[PBEsol+SOC] NiAs-type IrSn (P63/mmc): root mean square Fermi speed = 0.76 ×10⁶ m/s, coupling weighted logarithmic mean phonon energy = 9.3 meV, coupling weighted root mean square phonon energy = 12 meV, lambda times mean square phonon energy = 56 meV², phonon energy below which half of lambda lies = 9.1 meV, highest phonon energy = 26 meV
[r2SCAN+rVV10] S2Se (P1): percent change of axes for 1 percent of volume (a) = 0.62, percent change of axes for 1 percent of volume (b) = 0.19, percent change of axes for 1 percent of volume (c) = 0.27
[r2SCAN+SOC] Ba5Bi2O2 (barium bismuth oxide) (P4/mmm) (remark: The undoped crystal's own electrons and holes change the coefficient by 10 μV/K or more up to 10¹⁸ per cm³ at 300 K, up to 10¹⁹ at 600 K and up to 10¹⁹ at 900 K, and the second set's often at heavier doping and lower temperature too. Those values hang on the gap, and on giving electrons and holes the same relaxation time. r2SCAN usually makes a gap too narrow. HSE06 gives these bands a gap of 0.16 eV): undoped Seebeck coefficient (a, 300 K) = 142 μV/K, undoped Seebeck coefficient (a, 600 K) = 124 μV/K, undoped Seebeck coefficient (a, 900 K) = 108 μV/K, undoped Seebeck coefficient (c, 300 K) = -206 μV/K, undoped Seebeck coefficient (c, 600 K) = -151 μV/K, undoped Seebeck coefficient (c, 900 K) = -111 μV/K
[HSE06] Be2GeSiN4 (I-4): electronic permittivity = 4.51, refractive index = 2.12, birefringence = 0.015, reflectance below the gap = 0.130, electronic polarisability = 9.01 Å³ per formula unit
[r2SCAN] BGaH3KO10P2 (C2/c) (remark: has imaginary modes; without LO-TO splitting): highest zone-center phonon = 3625 cm-1
[r2SCAN+U] Ba2CrTaO6 (barium chromium tantalum oxide) (P6_3/mmc), at T = 600 K: cubic forces at classical thermal displacements percent of harmonic = 19, four phonon percent of heat carrying phonons scattering = 8, tunnelling percent of conductivity = 21
[r2SCAN] HoCoSi2 (Cmcm): mean phonon frequency (Ho) = 106 cm-1, mean phonon frequency (Co) = 216 cm-1, mean phonon frequency (Si) = 292 cm-1
[r2SCAN] NaAlMo2O8 (C2/c): rms displacement at 298 K (Mo, a) = 0.075 Å, rms displacement at 298 K (Mo, b) = 0.082 Å, rms displacement at 298 K (Mo, c) = 0.099 Å, rms displacement at 298 K (O, a) = 0.117 Å, rms displacement at 298 K (O, b) = 0.116 Å, rms displacement at 298 K (O, c) = 0.128 Å
[HSE06+SOC] Ag2CaGeSe4 (I222): undoped Seebeck coefficient (a, 300 K) = -324 μV/K, undoped Seebeck coefficient (a, 600 K) = -133 μV/K, undoped Seebeck coefficient (a, 900 K) = -72 μV/K, undoped Seebeck coefficient (b, 300 K) = -565 μV/K, undoped Seebeck coefficient (b, 600 K) = -356 μV/K, undoped Seebeck coefficient (b, 900 K) = -273 μV/K
[HSE06+SOC] Be2GeP4Si (I-4), CB electrons: Seebeck coefficient at 300 K (doping 1e+18 per cm³) = -361 μV/K, Seebeck coefficient at 300 K (doping 1e+19 per cm³) = -177 μV/K, Seebeck coefficient at 300 K (doping 1e+20 per cm³) = -61 μV/K, Seebeck coefficient at 300 K (doping 1e+21 per cm³) = -39 μV/K
[r2SCAN] Li2SeO4·H2O (P2_1): elastic constant (C46) = -1.9 GPa
[r2SCAN+SOC] orthorhombic LaScO3 (Pnma), electrons: Seebeck coefficient at 900 K (doping 1e+18 per cm³) = -724 μV/K, Seebeck coefficient at 900 K (doping 1e+19 per cm³) = -526 μV/K, Seebeck coefficient at 900 K (doping 1e+20 per cm³) = -332 μV/K, Seebeck coefficient at 900 K (doping 1e+21 per cm³) = -164 μV/K
[r2SCAN] orthorhombic BiO4V: highest mode slope = -2.5 cm-1/GPa, highest mode Gruneisen parameter = -0.24, bulk modulus = 87 GPa [experiment: BiO4V (C2/c): bulk modulus = 150 GPa]
[r2SCAN+SOC] ordered Hg0.25Cd0.75Te (P-4m2), CB electrons (remark: The undoped crystal's own electrons and holes change the coefficient by 10 μV/K or more up to 10¹⁸ per cm³ at 900 K, and the second set's often at heavier doping and lower temperature too. Those values hang on the gap, and on giving electrons and holes the same relaxation time. r2SCAN usually makes a gap too narrow. HSE06 gives these bands a gap of 0.84 eV): Seebeck coefficient at 600 K (doping 1e+18 per cm³) = -237 μV/K, Seebeck coefficient at 600 K (doping 1e+19 per cm³) = -96 μV/K
[HSE06+SOC] As2Ba2Ge (P2_1/c): undoped conductivity over relaxation time (600 K) = 0.0012 ×10¹⁸ per Ω m s, undoped conductivity over relaxation time (900 K) = 0.039 ×10¹⁸ per Ω m s
[r2SCAN] Mg9Si5 (magnesium silicide) (P6_3/m): percent change of axes for 1 percent of volume (a) = 0.32, percent change of axes for 1 percent of volume (c) = 0.35
[r2SCAN] N2O5Zr4 (I4cm) (remark: signs depend on the cell's orientation): ions' part of the Pockels coefficient (r13) = -0.39 pm/V, ions' part of the Pockels coefficient (r33) = -0.12 pm/V, ions' part of the Pockels coefficient (r51) = -0.04 pm/V
[r2SCAN+rVV10] KErS2 (R-3m): rms displacement along one axis at 0 K (K) = 0.059 Å, rms displacement along one axis at 0 K (Er) = 0.034 Å, rms displacement along one axis at 0 K (S) = 0.051 Å
[r2SCAN+rVV10] KGdTe4 (potassium gadolinium telluride) (P4/nbm): mean on site force constant (K) = 27 N/m, mean on site force constant (Gd) = 101 N/m, mean on site force constant (Te) = 83 N/m
[r2SCAN] SrBi3CuS6 (strontium bismuth copper sulfide) (Pmc2_1): static dielectric constant = 76.3
[r2SCAN+rVV10] Ag3Hg2In3Te8 (silver mercury indium telluride) (P-4), at T = 300 K: frequency below which heat is carried (50%) = 17 cm-1, frequency below which heat is carried (90%) = 71 cm-1
[r2SCAN+SOC] CaGa4O7 (C2/c), holes: Seebeck coefficient at 600 K (doping 1e+18 per cm³) = 722 μV/K, Seebeck coefficient at 600 K (doping 1e+19 per cm³) = 524 μV/K, Seebeck coefficient at 600 K (doping 1e+20 per cm³) = 324 μV/K, Seebeck coefficient at 600 K (doping 1e+21 per cm³) = 113 μV/K
[r2SCAN and r2SCAN+rVV10] GaSbTe3 (P21/m): electronic permittivity = 16.4, ionic permittivity = 28.4, refractive index = 4.05, birefringence = 0.848, reflectance below the gap = 0.365, electronic polarisability = 33.2 Å³ per formula unit
[r2SCAN+SOC] LaAs2 (P21/c) (remark: The undoped crystal's own electrons and holes change the coefficient by 10 μV/K or more up to 10¹⁸ per cm³ at 300 K, up to 10¹⁹ at 600 K and up to 10²⁰ at 900 K, and the second set's often at heavier doping and lower temperature too. Those values, of which some even have their sign reversed, hang on the gap, and on giving electrons and holes the same relaxation time. r2SCAN usually makes a gap too narrow. HSE06 gives these bands a gap of 0.37 eV): undoped conductivity over relaxation time (300 K) = 0.0093 ×10¹⁸ per Ω m s, undoped conductivity over relaxation time (600 K) = 0.41 ×10¹⁸ per Ω m s, undoped conductivity over relaxation time (900 K) = 1.8 ×10¹⁸ per Ω m s